formula; space group; case; method; remark; result; lab value
amorphous SiO2 with 4.1 OH/nm²; -; "reaction O-[C6H15Si]* + HfCl4 → O-HfCl3* + [C6H15Si]Cl at a full inhibitor layer of butyl(dimethylamino)dimethylsilane (bound by SiMe2(nBu)(NMe2) + H* → SiC6H15* + C2H7N; 2.1 per nm²), 1.45 nm² of surface per supercell"; optB88-vdW//r²SCAN+rVV10; "not checked against measurements; one patch of a glass that a learned potential made; the slab has a lower form"; "apparent activation energy relative to the separated reactants 1.19 eV; transition-state energy relative to the adsorbed state 2.08 eV; energy of the adsorbed products relative to the separated reactants 0.42 eV; E(separated products) − E(separated reactants) 0.99 eV"; -
bond scission in Mo(NH)F2* to give MoF2* and NH* on a β-Mo2N(001) slab terminated by Mo and N atoms; -; -; r²SCAN+rVV10//rev-vdW-DF2; the same calculation in rev-vdW-DF2 missed its lab check; barrier height from the adsorbed reactant to the transition state 1.28 eV; -
amorphous InGaZnO4; -; "Ga atom (bonded to 5 O; 2.54 Å from the defect) at interstitial H (charge +1; as a hydroxyl; nearest metals Zn at 2.5 Å, Ga at 2.5 Å, In at 2.6 Å, Zn at 2.6 Å and In at 2.9 Å)"; r2SCAN; "such values missed their lab check; a learned potential made the glass; includes a lasting rearrangement of the glass"; "C_Q (e²qQ/h) of ⁷¹Ga -17.0 MHz; quadrupole asymmetry parameter η 0.54"; -
gaseous Cu(nacnac)(CO); -; name: carbonyl(N,N'-dimethyl-2,4-pentanediiminato)copper; ωB97M-V//ωB97X-D3(BJ); -; "contribution of nitrogen 2p atomic orbitals to the molecular orbital that loses an electron on vertical ionization 46 %; contribution of carbon 2p atomic orbitals to the molecular orbital that loses an electron on vertical ionization 45 %; contribution of hydrogen 1s atomic orbitals to the molecular orbital that loses an electron on vertical ionization 5 %; r_rms (ionized orbital, vertical ionization) 2.0 Å"; -
gas-phase ion-pair formation e⁻ + GaCl2(SMe) → GaCl2⁻ + SMe⁺ + e⁻; -; -; B2GP-PLYP-D3(BJ)//ωB97X-D3(BJ); not checked against measurements; 0 K thermochemical threshold energy 9.38 eV; -
gas-phase oxygen transfer Ir(acac)(CO) + N2O → IrO(acac)(CO) + N2; -; acac: acetylacetonate; PBE0-D3(BJ)//ωB97X-D3(BJ); "the same calculation in ωB97M-V missed its lab check on activation energies; strong spin-orbit coupling is left out"; ΔH‡(298 K) relative to separated reactants on the triplet surface 71.6 kJ/mol; -
the reaction SiH2OCH(CH2N(CH3)2)(CH3)* → dmap* + SiH2* on Cu(111); -; dmap: 1-dimethylamino-2-propoxide; harmonic transition-state theory on rev-vdW-DF2; this method missed its lab check on barriers; "log10(k_1/s⁻¹), forward step, T = 200 °C 1.1; log10(k_1/s⁻¹), forward step, T = 300 °C 3.1; log10(k_1/s⁻¹), forward step, T = 400 °C 4.5; common logarithm of the rate constant of the back reaction in s⁻¹ per site, at 300 °C and unit coverages 9.0"; -
Rh + Rh system (two neutral atoms in free space); -; lowest-lying state found, measured from the free-atom dissociation limit; scalar-relativistic ωB97M-V; not checked against measurements; "interaction energy at a separation of 0.8 Å 550.3 eV; interaction energy at a separation of 0.9 Å 321.4 eV; interaction energy at a separation of 1 Å 192.2 eV; interaction energy at a separation of 1.1 Å 116.5 eV; interaction energy at a separation of 1.2 Å 71.07 eV; interaction energy at a separation of 1.3 Å 43.30 eV"; -
tetragonal (P4mm) BaTiO3(001) sandwiched between SrO-terminated SrRuO3(001) electrodes under short-circuit conditions; -; t_FE = 21 cation layers, TiO2-terminated, cubic perovskite SrRuO3 strained to the FE lattice, sharp interfaces, single domain; LDA on r²SCAN+rVV10 geometries; "the same calculation in HSE06 missed its lab check; a band edge may be pinned at the Fermi level"; "φ_Bn at the interface where P points from the electrode into the film 0.85 eV; electron Schottky barrier height with polarization pointing toward the interface 0.08 eV; E_F − E_V at the interface that the polarisation points away from 0.91 eV; p-type SBH (polarization into the interface) 1.68 eV"; -
C2H2 adsorbed on Si0.5Ge0.5(100)-(2×1), with one H on each dimer atom; -; coverage 0.82 per nm², intact; r²SCAN+rVV10; "one random arrangement of the alloy; at best metastable, as a reacted form is lower in r2SCAN+rVV10; some Bader basins are ill defined"; net charge of the adsorbed species by Bader partitioning 0.00 e; -
near-interface O dangling bond back-bonded to two Hf for amorphous HfO2 on monolayer MoS2; -; in the amorphous HfO2, 1.2 Å away from interface 1; HSE06+D3(BJ); one site in one model; "net spin polarization N↑ − N↓ in charge state +1 0.00 μ_B; length of the shortest bond formed by the O atom, with O, in the +1 charge state 1.464 Å; IAO atomic charge of O for the defect in charge state +1 -0.43 e"; -
the gas-phase dissociative electron attachment e⁻ + RhMe3 → RhMe2⁻ + CH3; -; -; r²SCAN-D4//ωB97X-D3(BJ); not checked against measurements; 0 K thermochemical threshold energy 1.48 eV; -
host Ga-O bond close to the interface of an amorphous HfO2 film on amorphous InGa3Zn2O8; -; 2.2 Å into the amorphous InGa3Zn2O8 from interface 1, total charge 0, reaction: Ga-O + NH3 → Ga-NH2 + H-O; r²SCAN+rVV10; "one path at one site in one model; more than one step, with one saddle converged; the products have a lower arrangement; not checked against measurements"; reverse activation energy 0.02 eV; -
gas-phase dissociative ionization e⁻ + Si(NMe2) → Si + NMe2⁺ + 2 e⁻; -; -; ωB97M-V//ωB97X-D3(BJ); "not checked against measurements; a ground state's spin is unsure; the ion is taken intact, though it has a lower isomer"; 0 K thermochemical threshold energy 12.76 eV; -
hydroxylated α-Al2O3(0001), with 15.3 bridging OH per nm²; -; "surface O atom (bonded to 2 Al, and to C of the adsorbate; accepting an H bond from O; level with the adsorbate-free surface's top heavy atom) beside reacted CH2 (turned into CH3 (with H from the slab, on O)), coverage 0.73 per nm²"; PBEsol ΔSCF on r²SCAN+rVV10 geometries; other products may be lower; "O 1s core-level binding energy (CLBE, from the surface's pre-adsorption vacuum level, aligned to one measured peak) 535.68 eV; oxygen 1s core-electron binding energy shift (ΔCEBE) from the same level in the substrate 1.34 eV"; -
TiN(111) capped by 1 ML O in the next-layer N positions, with one in three O bearing H; -; reaction O-H* + Ru(EtCp)(NC4H4) → O-Ru(NC4H4)* + EtCpH (Ru(EtCp)(NC4H4) = (ethylcyclopentadienyl)(pyrrolyl)ruthenium), 0.93 nm² of surface per supercell; optB88-vdW//r²SCAN+rVV10; "r2SCAN+rVV10 missed its lab check on barriers; the path was followed in a higher electronic state"; "transition-state energy relative to the adsorbed state 2.33 eV; apparent activation energy relative to the separated reactants 0.86 eV"; -
gas-phase reaction Cr(Me-amd)3 + H2O → Cr(OH)(Me-amd)2 + HMe-amd; -; Me-amd: N,N'-dimethylacetamidinato; r²SCAN-D4//PBE0-D3(BJ); "not checked against measurements; the saddle lies below the separated products; a lower saddle may have been missed; the barrier from the reactants' complex may be much higher"; enthalpy of activation at 298 K (one step, relative to separated reactants) 17.3 kJ/mol; -
CoSi; P213; (201) surface, outer planes as cut: Si/Co/Co/Co at depths of 0.0/0.2/0.3/0.8 Å; r²SCAN+rVV10//rev-vdW-DF2; not checked against measurements; work function 4.8 eV; CoSi (P213): work function 4.87 eV (polycrystal)
the gas-phase reaction RuCpEt(CO)2 + H2 → RuCpH(CO)2 + C2H6; -; -; CCSD(T)//PBE0-D3(BJ); "not checked against measurements; oxidative addition wasn't searched"; enthalpy of activation at 298 K (one step, relative to separated reactants) 207.6 kJ/mol; -
a-In-Ga-O (cation ratio In:Ga = 2:1); -; "O atom (bonded to 3 In and 1 Ga; 3.04 Å from the defect) at interstitial H (charge -1; as H on metal; nearest metals In at 1.8 Å, In at 2.2 Å, In at 2.5 Å, In at 3.0 Å and In at 3.2 Å)"; r2SCAN; "not checked against measurements; a learned potential made the glass; usually not the lowest form at this charge; includes a lasting rearrangement of the glass; without the cell's charged background, about 0.2 eV higher per unit of positive charge; with the core hole its sign may differ"; "initial-state O 1s core-level binding energy shift relative to the O average in the defect-free film 0.21 eV; initial-state chemical shift of the O 1s XPS binding energy from the same atom's defect-free value 0.12 eV"; -
a-In-Ga-O (cation ratio In:Ga = 3:1); -; "In atom (bonded to 5 O; 2.27 Å from the defect) at an O vacancy (charge +2; the missing O was bonded to 3 In and 1 Ga; nearest metals Ga at 1.9 Å, In at 2.3 Å, In at 2.5 Å, In at 2.5 Å and In at 3.4 Å)"; r2SCAN; "not checked against measurements; a learned potential made the glass; includes a lasting rearrangement of the glass; without the cell's charged background, about 0.2 eV higher per unit of positive charge; with the core hole its sign may differ"; "initial-state In 1s core-level binding energy shift relative to the In average in the defect-free film 0.08 eV; initial-state chemical shift of the In 1s XPS binding energy from the same atom's defect-free value 0.14 eV"; -
gas-phase reaction Ga(guan) → Ga + guan; -; guan: N,N'-diisopropyl-2-dimethylamidoguanidinato; a collision-limit estimate on PBE0-D3(BJ); not checked against measurements; "maximum possible log10 k∞ at 200 °C, k∞ in s⁻¹ -21.7; maximum possible log10 k∞ at 300 °C, k∞ in s⁻¹ -14.9; maximum possible log10 k∞ at 400 °C, k∞ in s⁻¹ -10.1"; -
substrate-free ZrO2 film 12 cation layers thick, cut parallel to the (011) plane of the non-polar Pbcn crystal; -; indexed with a = 5.0 Å, b = 5.6 Å, c = 5.2 Å, no adsorbates; PBEsol on r²SCAN+rVV10 geometries; "not checked against measurements; the Pbcn crystal isn't quite a minimum; the film left that phase as it relaxed, and what it became depends on the search"; "slab energy in excess of the bulk crystal divided by the total area of both surfaces 1.272 J/m^2; energy with respect to the bulk monoclinic (P21/c) phase 413.7 meV per cation; magnitude of the vacuum-level offset between the two faces 0.01 eV"; -
OH/NH-covered β-Si3N4(0001), with 6.0 OH nm⁻² and 6.0 NH nm⁻²; -; reaction N-H* + Ru(dmpd)2 → N-Ru(dmpd)* + Hdmpd (Ru(dmpd)2 = bis(2,4-dimethylpentadienyl)ruthenium), 1.50 nm² of surface per supercell; ωB97M-V//r²SCAN+rVV10; "not checked against measurements; the slab has a lower form"; "energy of the adsorbed products relative to the separated reactants 0.11 eV; E(separated products) − E(separated reactants) 0.77 eV; gaseous product desorption energy 0.66 eV"; -